Within PBEsol on HSE06 geometries, Pt incorporated on the Zr sublattice (Pt_Zr) in baddeleyite (zirconium oxide) (charge -1, spin 1/2, about C1 symmetry, nucleus: Zr with 7 O at 1.99 to 2.32 Å, 3.97 Å from the atom with the most spin) (remark: not checked against measurements; this charge is never the stable one) is found to have a quadrupole interaction constant eQV_zz/h for zirconium-91 of -31.1 MHz.
Cu on Zn's site next to S on O's site in wurtzite ZnO (space group P63mc) (charge +1, spin 1, about Cs symmetry, nucleus: Zn with 4 O at 1.94 to 2.03 Å, 3.03 Å from the atom with the most spin) was studied in PBEsol on HSE06 geometries (remark: another electronic state than HSE06's; the isotropic part lacks core polarization), where its isotropic hyperfine coupling constant of ⁶⁷Zn equals -2.66 MHz and its ⁶⁷Zn dipolar hyperfine coupling T (A∥ = a_iso + 2T) equals 0.55 MHz.
the gas-phase dissociative ionization e⁻ + Nb(OEt)2 → Nb(OEt)⁺ + OEt + 2 e⁻ was studied in CCSD(T)//ωB97X-D3(BJ) (remark: not checked against measurements; a structure keeps a stray imaginary mode), where its thermodynamic threshold energy at 0 K equals 11.32 eV.
A Sr–N defect pair (Sr_Hf–N_O) in HfZrO4 (hafnium zirconate) (space group Pc) (alloy with ordered site occupancies, energetically preferred defect structure taken separately for each charge) was studied in hybrid DFT (HSE06) (remark: not checked against measurements), where its lowest principal value of the elastic dipole tensor for q = +1, EF = E_VBM (positive = expansive) equals 14.0 eV, its middle eigenvalue of the elastic dipole tensor, charge state +1, EF at the valence band maximum (positive for lattice expansion) equals 17.9 eV and its elastic dipole tensor, max. principal value (q = +1, EF at VBM, > 0 for expansion) equals 27.0 eV.
A Rh interstitial (Rh_i) in α-aluminium oxide (charge 0, spin 1/2, about C1 symmetry, nucleus: O with 4 Al at 1.89 to 2.01 Å and 1 Rh at 2.41 Å, 2.41 Å from the atom with the most spin) was studied in DD-PBE0 on HSE06 geometries, where its isotropic ¹⁷O hyperfine constant A_iso equals -43.4 MHz, its anisotropic part b of the ¹⁷O hyperfine interaction (A∥ = a_iso + 2b) equals -7.36 MHz and its net spin within the atom's Voronoi cell equals 0.046 electrons.
Within rev-vdW-DF2, the dissociation of adsorbed Ir(acac)3 into adsorbed Ir(CH3C(O)CHC(CH2)O)(acac)2 and adsorbed H on Ir(100) (acac: acetylacetonate) (remark: this method missed its lab check) is found to have an Ea from the adsorbed reactant of 0.67 eV and a transition-state energy relative to the gas-phase reactant of -2.45 eV.
An H atom (neighbours In at 1.77 Å (which has 5 O), Ga at 1.87 Å (4 O); nearest O at 2.42 and 2.43 Å; H at 2.13 Å) at an O vacancy holding two H (charge 0; as two H on metals; the missing O was bonded to 3 In and 1 Ga; nearest metals In at 2.1 Å, Ga at 2.2 Å, In at 2.4 Å, In at 2.4 Å and Ga at 3.7 Å) in amorphous In-Ga-Zn oxide (In:Ga:Zn = 3:2:1) was studied in DFT (r2SCAN) (remark: such values missed their lab check, which had only other elements; a learned potential made the glass), where its ²H quadrupole coupling constant C_Q equals 0.073 MHz and its asymmetry parameter η of the electric field gradient tensor equals 0.10.
Within HSE06 on r2SCAN+rVV10 geometries, Cd substituting for Zn at the 180° domain wall on (21-30) in wurtzite ZnO (IDB* structure, kink-kink separation 2.5 cells, kink-mediated wall motion using the existing kinks, defect charge state q = 0, areal density 1/(89 Å²) on the wall) (remark: not checked against measurements) is found to have an energy barrier for the domain wall to step through the defect in the easier direction of 0.437 eV, a harder-direction activation barrier for a domain-wall step across the defect of 0.441 eV, an overall activation energy for the domain wall to cross the defect, easier direction of 0.567 eV, an Ea for domain-wall motion past the defect (overall, hard direction) of 0.576 eV and a ΔE‡ for motion of the undefected domain wall, same area of wall of 0.486 eV.
Within DFT (r2SCAN), an O atom (bonded to 4 In; 3.34 Å from the defect) at an O vacancy holding one H (charge -1; as H on metal; the missing O was bonded to 3 In and 1 Zn; nearest metals In at 2.1 Å, In at 2.1 Å, Zn at 2.2 Å, In at 2.6 Å and Zn at 3.7 Å) in amorphous multicomponent oxide with In, Ga and Zn cations in a mole ratio of 10:1:1 (remark: not checked against measurements; a learned potential made the glass; it may ionize in a larger cell; metals trap two of the electrons, and in HSE06 such forms are almost never as stable as charge +1; without the cell's charged background, about 0.2 eV higher per unit of positive charge; with the core hole its sign may differ) is found to have an initial-state ΔBE(O 1s) vs. the O mean in the defect-free film of 0.11 eV and an initial-state O 1s core-level binding energy shift relative to the same atom in the defect-free structure of -0.15 eV.
gaseous LaCl2 (name: lanthanum dichloride) was studied in binary-encounter-Bethe (BEB) theory on G0W0 levels//ωB97X-D3(BJ) (remark: not checked against measurements), where its ionization rate constant Kiz for Maxwellian electrons at Te = 2 eV equals 1.8e-15 m³/s, its ionization rate constant Kiz for Maxwellian electrons at Te = 3 eV equals 8.2e-15 m³/s, its ionization rate constant Kiz for Maxwellian electrons at Te = 5 eV equals 3.4e-14 m³/s and its ionization rate constant Kiz for Maxwellian electrons at Te = 10 eV equals 1.3e-13 m³/s.
Within optB88-vdW//rev-vdW-DF2, CH3CH2I on Ru(0001) at an initial Cp coverage of 1.9 nm⁻² (1.59 nm² surface supercell) (remark: the same calculation in rev-vdW-DF2 missed its lab check on clean surfaces) is found to have a binding energy to the surface (negative if bound) of -1.26 eV.
Cu on B's site in BN (space group F-43m) (charge -1, spin 1/2, about Cs symmetry, nucleus: N with 3 B at 1.49 to 1.51 Å and 1 Cu at 1.82 Å, 1.82 Å from the atom with the most spin) was studied in r2SCAN on HSE06 geometries, where its quadrupolar coupling constant CQ for nitrogen-14 equals -1.88 MHz and its net spin within the atom's Voronoi cell equals 0.072 electrons.
A Cl atom (bonded to Si of the surface) of reacted SiCl4 (split into Cl3Si (on Si) and Cl (on Si)) on clean Si(111)(2×2), adatom–rest-atom model (coverage 0.65 × 10¹⁴ cm⁻²) was studied in HSE06 ΔSCF on r2SCAN+rVV10 geometries (remark: its lab check passed, but had no case like this; the real surface's full reconstruction is left out; other products may be lower), where its Cl 2p3/2 binding energy (referenced to the vacuum level of the adsorbate-free surface, calibrated to one measured line) equals 203.62 eV.
An O atom (of a hydroxyl; neighbours Zn at 1.96 Å (which has 5 O), Zn at 2.02 Å (4 O), Zn at 2.03 Å (4 O); H at 0.968 Å; 0.97 Å from the defect) at interstitial H (charge +1; as a hydroxyl; nearest metals Zn at 2.5 Å, Zn at 2.6 Å, Zn at 2.6 Å, Zn at 2.7 Å and Zn at 2.9 Å) in amorphous InZnO_x (In/Zn = 1/2) was studied in r2SCAN with half a core hole (remark: such values missed their lab check; a learned potential made the glass), where its O K-edge absorption onset shift relative to the same atom without the defect equals 2.23 eV and its O K-edge absorption centroid shift relative to the same atom without the defect equals 1.23 eV.
An N atom (bonded to 2 C, and to Ti of the surface) of intact adsorbed pyridine on bare (101) surface of anatase TiO2 (coverage 0.86 × 10¹⁴ cm⁻²) was studied in r2SCAN ΔSCF on r2SCAN+rVV10 geometries, where its N 1s binding energy (referenced to the vacuum level of the adsorbate-free surface, calibrated to one measured line) equals 405.13 eV.
The reaction Sn-O + CH3OH → Sn-OCH3 + H-O of one molecule with one Sn-O bond in SnO2 (amorphous) (single 1.92 Å bond picked for low TS energy, attacked Sn 6-fold coordinated by O, leaving O 2-fold coordinated by Sn, bond angle at that O 140°) was studied in r2SCAN+rVV10 (remark: barely checked against measurements; a learned potential made the glass; other bonds change too; probably about 0.2 eV too low, to judge by coupled cluster on molecules; the search is unsure in glasses with a metal; includes the molecule's move from another atom, where it may react more easily; the attacked bond doesn't fully break), where its activation energy Ea from the lowest-energy pre-reaction state at the bond equals 0.64 eV.
Within transition-state theory on r2SCAN+rVV10, the reaction Na-O + H2 → Na-H + H-O of one molecule with one Na-O bond in Na2Si2O5 (amorphous) (attack at Na in 5-fold O coordination, breaking a typical 2.24 Å bond to O, which has 1 Si and 3 Na nearest neighbors and bond angles of 86°, 116° and 120° with that bond) (remark: not checked against measurements; a learned potential made the glass; other bonds change too; the search is unsure in glasses with a metal; rough, as the saddle's unstable mode wasn't resolved; the attacked bond doesn't fully break; includes a lasting rearrangement of the glass; no tunnelling or back reaction) is found to have a log₁₀ k_eff (effective rate per bond in s⁻¹, equilibrium with 1 bar gas, 400 °C) of -5.6 and a log₁₀ k_eff (effective rate per bond in s⁻¹, equilibrium with 1 bar gas, 900 °C) of -0.5.
Within DFT (r2SCAN), Na incorporated on the Nb sublattice (Na_Nb) in Nb4N3 (space group I4/mmm) (lowest-energy inequivalent site, rich limits bounded by the elemental phases or spontaneous vacancy formation, competing compounds not considered) (remark: not checked against measurements) is found to have a defect formation energy of dissolved Na, Nb-rich chemical potentials, bulk Na reference of 1.19 eV and a defect formation energy of dissolved Na, N-rich chemical potentials, bulk Na reference of -0.44 eV.
The etch step (*Ge)2GeBr2 + Br(g) → (*Ge)GeBr3 + *Ge• (Br• breaking the Ge-Ge back bond; once the site has reacted with 1 HBr) on germanium (100)-(2×1) with a single hydrogen on each dimer atom (surface unit cell of 1.28 nm²) was studied in r2SCAN+rVV10 (remark: not checked against measurements; its electronic state is in doubt; the radical is already chemically bound; without the halogen atom's spin-orbit coupling), where its E_ads of the reactant prior to reaction (more negative = stronger binding) equals -1.15 eV.
Within RPBE//r2SCAN+rVV10, the etch step (*N)Si(OH)3 + H2O(g) + H2O(g) → *NH + H2O(g) + Si(OH)4(g) (H2O breaking the last Si-N back bond, with a second H2O as the proton's relay; once the site has reacted with 2 H2O; the site also has a dative bond to *NH2) on β-Si3N4(10-10) surface with 4.5 NH2 groups and 4.5 NH groups per nm² (1.32 nm² supercell) (remark: r2SCAN+rVV10 missed its lab check on barriers; a barrierless path may exist; a higher saddle may lie on the way; a lower path may exist) is found to have an E_act (adsorbed reactants → TS) of 1.01 eV, a TS energy relative to isolated reactants of 0.57 eV, a reverse energy barrier ΔE‡ relative to an intermediate of 2.25 eV and a largest forward energy span between any two states of the reaction profile, including desorption of 1.01 eV.
Within rev-vdW-DF2, Al(CH3)2Cl on Al-terminated theta-phase CuAl2(001) with a preadsorbed iodine density of 6.8 × 10¹⁴ atoms/cm² (1.46 nm² surface supercell) is found to have an adsorbate net charge from Bader charge analysis of -0.04 e, a Δφ on adsorption of 0.31 eV and a highest harmonic wavenumber of the adsorbate of 3014 cm^-1.
monoclinic (P21/c) HfO2 with Al on 12.5% of the cation sites, Si on 6.25% of the cation sites and compensating vacancies on 3.12% of the O sites (stress-free, one quasi-random Hf26Al4Si2O62 cell) was studied in HSE06 on r2SCAN+rVV10 geometries (remark: not checked against measurements), where its theoretical VBM–CBM gap (counting any defect levels) equals 5.79 eV.
A loss peak (mostly the Si-H stretch of SiH3 bonded to O; the higher in wavenumber of 2 such) in the infrared difference spectrum (after less before, reacting groups only, field normal to the surface, 20 cm-1 line width) of the step O-SiH3* + H2O → O-SiH2(OH)* + H2 (earlier: SiH3(NiPr2) binds at O-H and loses NiPr2 as HNiPr2) on a-InGaZnO4 (6.9 OH/nm²) (1.2 nm² supercell) was studied in r2SCAN+rVV10 (remark: such values missed their lab check in r2SCAN+rVV10; one small patch, and a learned potential made the glass; the product may have lower forms), where its vibrational frequency in the harmonic approximation equals 2231 cm^-1.
Within hybrid DFT (HSE06), O interstitial near the Al2O3–Si(001) interface (5.2 Å into the amorphous Al2O3 from interface 2, the lower (001) face of Si against Al2O3, bonded to 2 Al + 1 O at charge 0, bonded to 3 Al at charge -2) (remark: one site in one model; one charge is only metastable; its depth differs with its charge; this method missed its lab check; includes rebonding) is found to have a ΔQ (0/-2) of 15.2 amu^½ Å.